Calculated properties

Calculations on N-site P neighboring Ga-site Fe (PN–FeGa) in alpha-GaN (charge -1, spin 2, about Cs symmetry, nucleus: Fe with 3 N at 1.99 to 2.07 Å and 1 P at 2.25 Å, part of the defect and with the most spin) with PBEsol on HSE06 geometries (remark: transition-metal guests' couplings missed their lab check; the orbital term is left out, and may be large) yield an isotropic ⁵⁷Fe hyperfine coupling constant A_iso of -8.78 MHz and a ⁵⁷Fe dipolar hyperfine parameter A_dip (A∥ = A_iso + 2A_dip) of 4.86 MHz.
With PBEsol on HSE06 geometries, we obtain for Al-site Na (NaAl) in wurtzite AlN (charge 0, spin 1, about Cs symmetry, nucleus: N with 3 Al at 1.82 to 1.84 Å and 1 Na at 2.20 Å, 3.55 Å from the atom with the most spin) a ¹⁴N isotropic hyperfine coupling constant of 1.42 MHz, a ¹⁴N dipolar HFCC A_dip (A∥ = A_iso + 2A_dip) of 3.28 MHz, an e²Qq/h (¹⁴N) of -0.35 MHz and a spin density integrated over the atom's Voronoi cell of 0.145 electrons.
With DD-RSH-CAM, we obtain for Ir on Al's site in GaAl3P4 [P-43m] (an ordered alloy) (remark: a charge may not be stable) a lowest stable charge state of -2 e.
With r2SCAN, we obtain for an O vacancy with added H near the interface of amorphous ZrO2 on amorphous Al2O3 (5.4 Å into the amorphous ZrO2 from interface 1) (remark: one site in one model; a metastable level in HSE06; the passivant doesn't stay bonded at the defect; the same calculation in HSE06 missed its lab check) a Fermi level above the amorphous ZrO2 VBM at which charge states +2 and +1 have equal formation energy of 1.36 eV.
With r2SCAN, we obtain for Si-site Fe (FeSi) in hexagonal niobium silicide (NbSi2) [P6222] a partial charge on iron from Bader analysis of 0.08 e, an atomic magnetic moment of iron of 2.87 Bohr magnetons, a defect relaxation volume of 1.9 Å3, a minimum Fe-Si distance of 2.56 Å and a minimum Fe-Nb distance of 2.65 Å.
Calculations on dissociation of adsorbed CH3NH into CH2NH* and H* on Al-terminated Ni2Al3(10-11) with harmonic transition-state theory on r²SCAN+rVV10//rev-vdW-DF2 (remark: the same calculation in rev-vdW-DF2 missed its lab check on barriers; the barrier may be too low, as DFT didn't follow the whole path) yield a log10 of the forward rate constant in s⁻¹ at 200 °C of -0.8, a log10 of the forward rate constant in s⁻¹ at 300 °C of 1.6, a log10 of the forward rate constant in s⁻¹ at 400 °C of 3.3 and a log10 of the reverse reaction rate per site in s⁻¹ at unit coverages and 300 °C of 1.3.
With r²SCAN+rVV10//rev-vdW-DF2, we obtain for dissociation of adsorbed AlFI into AlF* and I* on Al-terminated NiAl(100) (remark: this method puts whole depositions too far uphill) a ΔE of reaction with adsorbates at infinite separation of -0.72 eV.
Calculations on gaseous InMe3(OMe2) (name: (dimethyl ether)trimethylindium) with binary-encounter-Bethe (BEB) theory on G0W0 levels//ωB97X-D3(BJ) (remark: not checked against measurements) yield a peak position of the electron-impact ionization cross section of 74 eV.
With r2SCAN, we obtain for an excess Rh atom in non-crystalline GeO2 (charge state +1, ground-state site in each structural model, averaged over models) (remark: a learned potential made the glass) an atoms-in-molecules (AIM) charge on Rh of 0.73 e and a total spin moment M_tot of 1 Bohr magnetons.
With HSE06, we obtain for a regular Si-Si bond with added 2 H near the interface of SiO2 on Si0.5Ge0.5(001) strained to Si (1.6 Å from interface 1 on the Si0.5Ge0.5 side) (remark: one site in one model; includes a wider rearrangement of the stack; its depth differs with its charge; not checked against measurements) a total binding energy with respect to 2 isolated H atoms (positive = stable), with the charge state held at 0 of 4.34 eV, an energy to remove 2 H atoms to the free-atom limit, Fermi level at the top of the Si0.5Ge0.5 valence band of 4.34 eV, an E_bind (positive = bound) referenced to 2 H atoms in vacuum, EF = (E_VBM + E_CBM)/2 of Si0.5Ge0.5 of 4.34 eV and an energy released on binding 2 free H atoms, EF = E_CBM of Si0.5Ge0.5 of 4.34 eV.
With ωB97M-V//r²SCAN+rVV10, we obtain for the reaction OH* + CF3COOH → O2CCF3* + H2O (surface group's replacement) on anatase TiO2(001) surface hydroxylated with 4.7 singly coordinated (terminal) OH per nm² (in-plane supercell area 1.28 nm²) (remark: not checked against measurements; a higher saddle may lie on the way; the saddle covers only a later part of the step; the saddle covers only part of the step) an Ea,rev (from adsorbed products) of 0.00 eV.
Calculations on interstitial Ti (Ti_i) in α-Bi2Se3 with r²SCAN+rVV10 yield a net atomic charge of Ti from Bader analysis, defect charge state +4 of 1.75 e, a net atomic charge of Ti from Bader analysis, defect charge state +3 of 1.61 e and a net atomic charge of Ti from Bader analysis, defect charge state +2 of 1.45 e.
With PBE0-D3(BJ)/SMD//B3LYP-D4, we obtain for Si(OSiH3)F2–OSiH3 + H2O (aqueous Si–O cleavage, SiO2 cluster model) (1 further explicit water, in pure water, an alternative to the lowest path found, associative path) (remark: this method missed its lab check) a Δ‡G at 25 °C (greatest increase from the reactants or any preceding local minimum) of 73.9 kJ/mol.
With r2SCAN, we obtain for an O vacancy neighboring O-site S (VO–SO) in baddeleyite-type HfO2 (O site (3 × Hf, 2.04–2.14 Å), q = -2) (remark: such values missed their lab check, which had only other elements; the frozen core may make Hf's shifts 10 to 20% too large) an initial-state Hf 4f BE shift vs. pristine bulk (one atom, 4.4 Å from defect center) of -0.54 eV.
Calculations on a C atom (bonded to 3 Si at 1.88 to 1.90 Å and 1 P at 1.89 Å; bonded to the added P; 1.4 Å into the 4H-SiC from the interface at the Si face (0001) of 4H-SiC) at a Si dangling bond (backed by three C) with P in place of the Si (charge 0; 0.6 Å into the 4H-SiC from the interface at the Si face (0001) of 4H-SiC) in a stack of SiO2/4H-SiC (polar faces) with PBEsol ΔSCF on HSE06 geometries (remark: atoms' shifts narrowly missed their lab check; one small model of the interface) yield a C 1s BE shift vs. the same atom without the defect of 0.35 eV, a C 1s core-level shift in the initial-state approximation, with respect to the same atom in the absence of the defect of 0.47 eV and a final-state component of the C 1s CLS vs. the same atom in the defect-free cell of -0.12 eV.
Calculations on diffusion of N along the Σ9 (221)[1-10] symmetric tilt grain boundary of fcc Ir with PBEsol (remark: the same calculation in r2SCAN missed its lab check) yield a substitutional N energy relative to the most stable N site there of 0.50 eV and a relative energy of interstitial N, referenced to the most stable N state there of 0.00 eV.
With harmonic transition-state theory on r²SCAN+rVV10//rev-vdW-DF2, we obtain for the loss of one F atom from adsorbed AlHF2 to the Al/Ru-terminated RuAl(110) surface, leaving AlHF* and F* (remark: the same calculation in rev-vdW-DF2 missed its lab check on barriers; the slab's lower magnetic state isn't used) a log10 of the forward rate constant in s⁻¹ at 200 °C of 8.1, a log10 of the forward rate constant in s⁻¹ at 300 °C of 9.2, a log10 of the forward rate constant in s⁻¹ at 400 °C of 9.9, a log10 of the reverse reaction rate per site in s⁻¹ at unit coverages and 300 °C of 13.1 and a log10 of the reaction probability per gas-surface collision at 300 °C of 0.0.
Calculations on Ge on Al's site next to interstitial O in alpha-Al2O3 [R-3c] (charge 0, spin 1/2, about C1 symmetry, nucleus: Ge with 6 O at 1.83 to 2.03 Å, part of the defect, 2.77 Å from the atom with the most spin) with DD-PBE0 on HSE06 geometries (remark: this charge is never the stable one) yield a ⁷³Ge quadrupolar coupling constant of 32.7 MHz and a spin density integrated over the atom's Voronoi cell of -0.006 electrons.
With HSE06 on r²SCAN geometries, we obtain for a Ga atom (neighbours O at 1.89, 1.95, 2.04, 2.05, 2.08 and 2.22 Å; nearest metal Ga at 2.89 Å; 6.03 Å from the defect) at an O vacancy holding one H (charge 0; as H on metal; the missing O was bonded to 2 In and 2 Zn; nearest metals Zn at 1.9 Å, In at 2.3 Å, In at 2.3 Å, Zn at 2.5 Å and Zn at 3.1 Å) in non-crystalline In–Ga–Zn oxide with [In]:[Ga]:[Zn] = 3:1:1 (remark: not checked against measurements; a learned potential made the glass; it may ionize in a larger cell; this method's Ga and In couplings were 30 to 70% too small in two measured radicals; the isotropic part lacks core polarization; this form is never the stable one in HSE06) a ⁶⁹Ga isotropic hyperfine coupling constant of 144 MHz, a principal value of A(⁶⁹Ga) with the smallest magnitude of 140 MHz, a ⁶⁹Ga hyperfine principal value (intermediate in magnitude) of 141 MHz and a largest-magnitude ⁶⁹Ga A-tensor principal component of 151 MHz.
With HSE06, we obtain for O-site C (CO) in hexagonal La2O3 [P-3m1] (charge 0, spin 1, on the O site with 6 La at a mean 2.73 Å, about C2h symmetry, nucleus: La with 6 O at 2.34 to 2.76 Å and 1 C at 2.79 Å, 2.79 Å from the atom with the most spin, mean of 4 alike) (remark: the isotropic part lacks core polarization) an A_iso(¹³⁹La) of 47.3 MHz and an anisotropic ¹³⁹La hyperfine coupling constant b (A∥ = a + 2b) of 13.6 MHz.
Calculations on W-O scission by HOAc (aqueous, WO3 modeled as the cluster WO2(OH)-OWO2OH) (with 3 extra explicit water molecules and 1 M etchant, route where the new group first attaches to the metal) with r²SCAN-D4/SMD//B3LYP-D4 (remark: this method missed its lab check; includes the metal's uptake of water; the metal may hold too few waters; forms with a further bridge, which can be much lower, were left out) yield a free energy of the product complex with respect to the isolated reactants at 25 °C of -24.4 kJ/mol.
Calculations on BOC(CH3)(CHC(CH3)(O))(a) fragmentation to acac(a) + B(a) on (111)-oriented molybdenum (acac: acetylacetonate) with r²SCAN+rVV10//rev-vdW-DF2 (remark: not checked against measurements) yield a ΔE of reaction with adsorbates at infinite separation of -0.24 eV.
Calculations on the splitting of the silicon model compound SiH(SiH3)2-SiH3 at the Si-Si bond by the F⁻ anion in water (3 extra explicit H2O, [etchant] = 1 M, associative pathway) with LC-ωPBE-D3(BJ)/SMD//B3LYP-D4 (remark: this method missed its lab check; no saddle was found, so a constrained structure stands in for it; in ωB97M-V/SMD it lies below a neighboring minimum, so is no barrier from that side) yield a first transition-state free energy referenced to the reactants at infinite separation (silicon–fluorine bond formation, 25 °C) of 69.6 kJ/mol and a relative Gibbs energy of TS2 (Si-Si cleavage, 25 °C, separated reactants = 0) of 126.9 kJ/mol.
Calculations on an adsorbed Bi monomer on clean NiSi(010) (Miller indices referred to the Pnma cell with shortest edge b) with rev-vdW-DF2 (remark: the same calculation in r2SCAN+rVV10 missed its lab check on barriers; the thin slab distorts; the surface is metastable, as it has a lower form) yield a hopping barrier in the direction with the second-lowest diffusion barrier of 0.601 eV.